Simulation summary

Task: estimate the DFT-r2SCAN result for indium gallium aluminum nitride (InGa2Al3N6) (P3m1, no. 156).
Answer: E_f -0.98 eV atom⁻¹

Q: What does PBE+D3(BJ) give for ordered In0.25Ga0.75Se (P3m1, no. 156)?
A: The average electron effective mass is 0.09 mₑ.